DFT results

With r²SCAN+rVV10, we obtain for a TiPdNiAu(100) slab (space group I-4m2) (7.7 Å film) an electron work function of 4.58 eV.
Calculations on the (110) surface of CmO2 (space group Fm-3m) (9.5 Å film) with HSE06 (remark: doubtful) yield an electron work function of 4.91 eV.
Calculations on the (010) surface of Sr2Bi2O2Te3 (space group C2/m) (8.5 Å film) with HISS+SOC yield a computed bandgap energy of 1.46 eV.
With HSE06, we obtain for WRh3 (space group P63/mmc) a computed bandgap energy of 0.00 eV.
Calculations on O substituting for F in LaInF$_6$ (space group Fm-3m) (1 in 24) with r2SCAN yield a M$_{tot}$ per cell of 1 μ_B and a max. atomic spin moment m$_s$ of 0.898 μ_B.
Calculations on a NbPd(110) slab (space group P4/mmm) (7.9 Å film) with PBEsol yield a surface energy per unit area of 2.49 J/m^2.
Calculations on Sc$_5$Al$_3$ (space group I4/mmm) with PET-OMat-S (machine-learned potential) yield a modulus of rigidity (Hill average) of 38.23 GPa, a Hill Young's modulus E$_H$ of 95.79 GPa, an elastic modulus C$_{11}$ of 109.4 GPa, an elastic modulus C$_{12}$ of 25.09 GPa, an elastic modulus C$_{13}$ of 57.51 GPa and an elastic modulus C$_{33}$ of 82.91 GPa.
With HSE06, we obtain for YAgSe$_2$ (space group P-42$_1$m) a computed bandgap energy of 1.86 eV.
Calculations on the (10-10) surface of Nb2CuAl3 (space group P63/mmc) (4.4 Å film) with r2SCAN yield an average nearest-neighbor distance ⟨d$_{NN}$⟩ of 2.557 Å, a slab thickness d between the centres of the outermost atoms of 3.144 Å and a minimum nearest-neighbour distance of 2.508 Å.
Calculations on Ta substituting for Al (site 2 of 2) in SrAl4O7 (space group C2/c) (1 in 8) with MACE-MPA-0 (machine-learned potential) yield a substitution energy E$_{sub}$ of 3.81 eV.
With BEEF-vdW, we obtain for Ti$_3$AgS$_6$ (space group P-31c) an average DOS within approximately ±0.4 eV of the Fermi level of 0.488 states/eV per atom.
Calculations on a Pd$_7$SnGe$_2$(100) slab (space group I4/mmm) (6.0 Å film) with rev-vdW-DF2 yield an electron work function of 4.77 eV.
With BEEF-vdW, we obtain for the (100) surface of BaIr2Sn2 (space group I4/mmm) (6.7 Å film) an electron work function of 3.66 eV.
With LDA, we obtain for a CeRh$_2$Ge$_2$(100) slab (space group I4/mmm) (4.1 Å film) (remark: doubtful) a spin polarization around the Fermi energy of 55.69 % and a max. atomic spin moment m$_s$ of 0.409 μ_B.
Calculations on a SrRhF$_6$(11-20) slab (space group R-3m) (7.2 Å film) with r²SCAN+D3(BJ) yield an IP of 7.82 eV.
Calculations on Ta substituting for Mo in A15 Mo$_3$Ir (16.7% Ta) with rMS-RPBEl yield an average DOS within approximately ±0.4 eV of the Fermi level of 1.027 states/eV per atom.
With r²SCAN+SOC, we obtain for Au$_5$Ga$_2$Pb$_2$ (space group C2/m) (remark: doubtful: it includes the strain energy of another functional's geometry) an enthalpy of formation of -0.11 eV/atom.
Calculations on a neutral vacancy on the Pd sublattice in SrCa$_8$Pd$_6$ (space group R-3) (30-atom cell) with r2SCAN yield an average DOS within approximately ±0.4 eV of the Fermi level of 0.463 states/eV per atom.
Calculations on a HfCrN(100) slab (space group P4/nmm) (9.3 Å film) with LDA (remark: doubtful) yield a computed bandgap energy of 0.00 eV.
With MS0, we obtain for Ti substituting for In in thortveitite-type In$_2$Si$_2$O$_7$ (1 in 8) (remark: doubtful: it includes the strain energy of another functional's geometry) a substitution energy E$_{sub}$ of -3.31 eV.
With PBEsol, we obtain for Ca$_2$BiSbO$_7$ (space group Imma) a mixing energy relative to Ca$_2$Bi$_2$O$_7$ and Ca$_2$Sb$_2$O$_7$ in the Imma structure of 19.24 meV/atom.
With MACE-MPA-0 (machine-learned potential), we obtain for Ti$_3$NbFe$_2$ (space group P4/mmm) a bulk elastic modulus of 166 GPa.
Calculations on a film with its surfaces parallel to the (101) planes of SrNi$_4$Sn$_2$ (about 8 Å thick, with Cu for the outermost Ni) with PBEsol yield an average nearest-neighbor distance ⟨d$_{NN}$⟩ of 2.528 Å, a thickness d from the bottommost to the topmost atom of 7.634 Å and a first-neighbor distance from a substitutional site to the film's host atoms of 2.326 Å.
With HSE06, we obtain for the (11-20) surface of CaYPt4Sn2 (space group P-6m2) (6.8 Å film) a computed bandgap energy of 0.00 eV.